First-principles data

crystal & space group & method & result \\
\hline
Sn6GaIn8 & R-3, #148 & r2SCAN meta-GGA & ratio of absorption cross-section to particle volume for a small sphere suspended in water at wavelengths of 400 to 700 nm 5.7 μm²/μm³; ratio of absorption cross-section to particle volume for a small sphere suspended in water at wavelengths of 700 to 1350 nm 1.5 μm²/μm³ \\
Ag4ScLa5 & P4/mmm, #123 & r2SCAN meta-GGA & minimum lanthanum–silver bond distance d_min 3.25 Å; minimum lanthanum–scandium bond distance d_min 3.46 Å \\